Simulation summary

C₁₀H₁₅NO₃ [P2₁, No. 4] by r2SCAN+rVV10 → cell volume per atom 8 Å^3/atom
Na5HF4 [R-3m] by r2SCAN meta-GGA → in-plane (ab) electron effective mass 0.61 m₀, c-axis electron effective mass 0.50 m₀
ThPoO [P4/nmm] by r2SCAN+rVV10 → minimum Th–O interatomic distance 2.41 Å, minimum Th–Po interatomic distance 3.36 Å
CaTa2F11 [Ibam] by HSE06 hybrid DFT → theoretical energy band gap 0.0 eV
ordered Zr₀.₅Ti₂.₅Ru₂ [P4/mmm, No. 123] by r2SCAN meta-GGA → imaginary part of the dielectric constant due to interband transitions at 0.5 eV 68, imaginary part of the dielectric constant due to interband transitions at 0.75 eV 35, imaginary part of the dielectric constant due to interband transitions at 1 eV 34, imaginary part of the dielectric constant due to interband transitions at 1.25 eV 28, imaginary part of the dielectric constant due to interband transitions at 1.5 eV 26, imaginary part of the dielectric constant due to interband transitions at 2 eV 36
Ba₂EuPaO₆ (barium europium protactinium oxide) [P2₁/c, No. 14] by HSE06 hybrid DFT → theoretical direct gap E_g^dir 3.45 eV
intermetallic LaPd₄ZnAl₂ [R3̄m, No. 166] by r2SCAN meta-GGA → cell volume per atom 18 Å^3/atom
InSnTe [R-3m] by r2SCAN+rVV10 → bulk elastic modulus 27 GPa